{"compound": "dissociative ionization of gas-phase AsClBr by electron impact to give AsCl⁺ + Br + 2e⁻", "method": "r2SCAN-D4//ωB97X-D3(BJ)", "remark": "not checked against measurements", "reaction threshold energy from thermochemistry at 0 K [eV]": 11.78}
{"compound": "gas-phase ion-pair formation e⁻ + BCl2(NHMe) → BCl2⁻ + NHMe⁺ (rearranged) + e⁻", "method": "ωB97M-V//ωB97X-D3(BJ)", "remark": "not checked against measurements", "reaction threshold energy from thermochemistry at 0 K [eV]": 10.19}
{"compound": "gas-phase dissociative ionization e⁻ + TaMeCl → TaCl⁺ + CH3 + 2 e⁻", "method": "B2GP-PLYP-D3(BJ)//ωB97X-D3(BJ)", "remark": "not checked against measurements; a ground state's spin is unsure", "reaction threshold energy from thermochemistry at 0 K [eV]": 10.43}
{"compound": "dissociative electron ionisation of an isolated AlFI2 molecule giving neutral AlFI, I⁺ and 2 outgoing electrons", "method": "r2SCAN-D4//ωB97X-D3(BJ)", "remark": "not checked against measurements", "reaction threshold energy from thermochemistry at 0 K [eV]": 13.71}
{"compound": "reaction RhH(CO)4(g) + e⁻ → RhH(CO)3⁺(g) + CO(g) + 2e⁻", "method": "r2SCAN-D4//ωB97X-D3(BJ)", "remark": "not checked against measurements", "reaction threshold energy from thermochemistry at 0 K [eV]": 9.64}
{"compound": "the gas-phase dissociative electron attachment e⁻ + 1-C4H8 → C2H5 + C2H3⁻", "system": "parent molecule: 1-butene", "method": "PBE0-D3(BJ)//ωB97X-D3(BJ)", "remark": "not checked against measurements", "reaction threshold energy from thermochemistry at 0 K [eV]": 3.60}
{"compound": "the gas-phase dissociative ionization e⁻ + SiF3(Me-amd) → SiF3 + Me-amd⁺ (rearranged) + 2 e⁻", "system": "Me-amd: N,N'-dimethylacetamidinato", "method": "ωB97M-V//ωB97X-D3(BJ)", "remark": "not checked against measurements", "reaction threshold energy from thermochemistry at 0 K [eV]": 12.97}
{"compound": "the gas-phase dissociative ionization e⁻ + CF3CH2CH3 → CF3CH2CH2 + H⁺ + 2 e⁻", "system": "parent molecule: 1,1,1-trifluoropropane", "method": "PBE0-D3(BJ)//ωB97X-D3(BJ)", "reaction threshold energy from thermochemistry at 0 K [eV]": 17.84}
{"compound": "dissociative ionization of gas-phase AsOCl3 by electron impact to give AsCl3⁺ + O + 2e⁻", "method": "B2GP-PLYP-D3(BJ)//ωB97X-D3(BJ)", "remark": "not checked against measurements", "reaction threshold energy from thermochemistry at 0 K [eV]": 13.30}
{"compound": "fragmentation of an isolated Rh(C2H4)(CO) molecule into Rh(C2H4)⁻ and CO upon electron attachment", "method": "ωB97M-V//ωB97X-D3(BJ)", "remark": "not checked against measurements; spin-contaminated", "reaction threshold energy from thermochemistry at 0 K [eV]": 1.24}
{"compound": "gas-phase ion-pair formation e⁻ + In(C5Me5)Me → In(C5Me5)⁺ + CH3⁻ + e⁻", "method": "ωB97M-V//ωB97X-D3(BJ)", "remark": "not checked against measurements", "reaction threshold energy from thermochemistry at 0 K [eV]": 7.15}
{"compound": "EI fragmentation YH2(OH) + e⁻ → [OH]⁺ + YH2 + 2e⁻ (gas phase)", "method": "ωB97M-V//ωB97X-D3(BJ)", "remark": "not checked against measurements", "reaction threshold energy from thermochemistry at 0 K [eV]": 18.64}